Simulation summary

| Compound | Space group | Method | net magnetic moment μ [μB/atom] |
|---|---|---|---|
| Zr2HfN4 | Fd-3m | r²SCAN | 0.0 |